Calculated properties

MgMnTe2 (space group P-4m2, #115) was studied in AM05+U, where its volume equals 33.3 Å³ per atom.